Compound; Space group; Functional; Formation energy [eV atom⁻¹]
RbPrIn2Br6; R3; r²SCAN+rVV10; -1.51